Calculated properties

1. Al$_{0.67}$Sc$_{0.33}$N (wurtzite), B content 8.33% of cation sites, (0001) thin film under -3% biaxial strain, one quasirandom Al$_{28}$Sc$_{16}$B$_{4}$N$_{48}$ supercell: r²SCAN (remark: not checked against measurements) ε$_{11}$^S (static, ⊥ c) 10.10, c-axis static dielectric constant, strain-clamped 13.47